Relaxed structures from a DFT study of the gas-phase abstraction Rh(Me-amd)(CO)2 + NH2 → Rh(CH3NC(CH3)NCH2)(CO)2 + NH3; Me-amd: N,N'-dimethylacetamidinate

They can include metastable forms and fragments. Learned potentials proposed many of the starting structures.

The reactants' complex (6 C, 11 H, 3 N, 2 O and 1 Rh atoms, doublet), relaxed in ωB97X-D3(BJ):
23
pbc="F F F"
Rh 0.114 -0.047 -1.63
C -2.075 0.639 0.337
H -2.285 1.255 1.227
H -2.663 -0.292 0.423
H -2.458 1.182 -0.537
N -0.649 0.382 0.183
C 0.03 -0.026 1.318
C -0.769 -0.627 2.459
H -1.387 0.134 2.96
H -0.068 -1.039 3.194
H -1.449 -1.419 2.106
N 1.302 0.056 1.497
C 2.18 0.736 0.57
H 1.664 1.439 -0.111
H 2.725 0.011 -0.051
H 2.931 1.292 1.155
C -0.82 1.422 -2.433
O -1.403 2.263 -2.931
C 1.038 -0.417 -3.248
O 1.633 -0.659 -4.187
N 0.681 -1.77 -0.93
H 0.455 -2.066 0.01
H 1.275 -2.45 -1.382
